Calculated properties

| compound | space group | case | method | remark | result |
|---|---|---|---|---|---|
| LaGaOSe2 | Pca21, no. 29 | - | DD-RSH-CAM with spin-orbit coupling | - | calculated E_g^dir − E_g (DD-RSH-CAM) 0.00 eV |
| BaRhPb | Pnma, no. 62 | (201)-oriented surface | r2SCAN+rVV10 | - | vacuum work function 2.88 eV |
| Zr5S2 | C2/c, no. 15 | - | r2SCAN | - | ratio of the second-largest to the largest principal plasma energy 0.95; fraction of incident solar radiation absorbed by a flat surface 42 %; visible light transmittance of a film 10 nm thick 20 %; −ε′/ε″ (633 nm) 0.00; optical reflectance for 633 nm light 57 %; 633 nm reflectivity contrast between light polarizations 6 points |
| Tl2V3O8 | P4bm | - | r2SCAN+U | without LO-TO splitting | top zone-centre optical mode 1009 cm^-1 |
| La3Nb8O24 | C2/m, no. 12 | - | r2SCAN | - | G 78 GPa; modulus of elasticity in tension 206 GPa |
| SrCa2V2O8 | R-3 | temperature: 300 | Boltzmann equation in the hybrid HSE06 | - | HSE06-BTE ⟨κ_l⟩ at 300 K 1.65 W m-1 K-1; lattice contribution to the thermal conductivity at 300 K, minimized over direction (Boltzmann equation, HSE06 hybrid functional) 1.51 W m-1 K-1; lattice thermal conductivity anisotropy ratio κ_max/κ_min at 300 K (BTE, HSE06) 1.28; average fractional linewidth Γ/ω at T = 300 K from the HSE06 phonon BTE 6.46 %; fractional contribution of the wave-like channel to κ_ph at T = 300 K (BTE, HSE06 force constants) 34.58 % |
| AlTi2O5 | Cmcm, no. 63 | (110)-oriented surface | r2SCAN | - | ionisation energy 3.86 eV |
| LaAg3S3 | R-3, no. 148 | - | HSE06 | - | mean atomic volume 23.1 Å3/atom |